Computed values

formula  system  method  remark  result
amorphous Si₃N₄ film surface with NH₂ and NH site densities of 4.3 and 4.3 nm⁻², respectively  reaction Mo(CO)6 → Mo(CO)5* + CO at a full inhibitor layer of methanesulfonic acid (bound by MeSO3H + NH2* → CH3SO3* + NH3; 3.4 per nm²), less one molecule per cell,, A = 1.16 nm² per cell  r²SCAN+rVV10  one patch of a glass that a learned potential made; the slab has a lower form  reacting Mo-N distance at the transition state 3.16 Å; reacting Mo-C distance at the transition state 2.92 Å
amorphous Al₂O₃ with 7.2 OH/nm²  reaction [C5H5N]* + MoO2Cl2 → [C5H5N]·MoO2Cl2 at a full inhibitor layer of pyridine (bound by pyridine → pyridine*; 0.9 per nm²), A = 1.11 nm² per cell  r²SCAN+rVV10  one patch of a glass that a learned potential made; the slab has a lower form  reacting Mo-N distance at the transition state 2.80 Å; reacting N-Al distance at the transition state 2.60 Å
Mo (110), bare  reaction Mo(NtBu)2(NMe2)2 → Mo(NtBu)2(NMe2)* + NMe2* (Mo(NtBu)2(NMe2)2 = bis(tert-butylimido)bis(dimethylamido)molybdenum) at a full inhibitor layer of acetylacetone (enol) (bound by Hacac → C5H7O2* + ½ H2; 3.3 per nm²), less one molecule per cell,, A = 1.54 nm² per cell  r²SCAN+rVV10  -  reacting Mo-N distance at the transition state (shorter of two) 2.63 Å; reacting Mo-N distance at the transition state (longer of two) 2.74 Å; reacting Mo-Mo distance at the transition state 4.26 Å
amorphous InGaZnO₄ with 6.9 OH/nm²  reaction [C6H6N]* + MoO2Cl2 → Cl* + [C6H6N]MoO2Cl at a full inhibitor layer of aniline (bound by aniline + OH* → C6H6N* + H2O; 4.3 per nm²), less one molecule per cell,, A = 1.16 nm² per cell  r²SCAN+rVV10  an unconfirmed saddle; one patch of a glass that a learned potential made; the slab has a lower form  reacting Mo-N distance at the transition state 2.41 Å; reacting Cl-Zn distance at the transition state 2.30 Å; reacting Mo-Cl distance at the transition state 2.60 Å; reacting N-Zn distance at the transition state 2.37 Å
bare TiN(100)  reaction Mo(NtBu)2(NMe2)2 → Mo(NtBu)2(NMe2)* + NMe2* (Mo(NtBu)2(NMe2)2 = bis(tert-butylimido)bis(dimethylamido)molybdenum) at a full inhibitor layer of 3-hexyne (bound by hexyne → C6H9* + ½ H2; 2.8 per nm²), 1.78 nm² cell  r²SCAN+rVV10  an unconfirmed saddle; its electronic state is in doubt; the inhibitors move aside, over an unknown barrier  reacting Mo-N distance at the transition state 3.15 Å; reacting N-Ti distance at the transition state 2.14 Å